{"compound": "low-density non-crystalline InGaZnO4 (mass density 4.75 g/cm³)", "system": "O atom (bonded to 1 In and 2 Zn; to 2 In and 2 Zn without the defect; 3.61 Å from the defect) at an O vacancy holding two H (charge 0; as two H on metals; the missing O was bonded to 2 In and 1 Ga; nearest metals Ga at 1.7 Å, In at 2.0 Å, In at 2.4 Å, Ga at 3.3 Å and Zn at 3.8 Å)", "method": "LAK on r²SCAN geometries", "remark": "such values missed their lab check; a learned potential made the glass", "NQCC C_Q for ¹⁷O [MHz]": 4.20}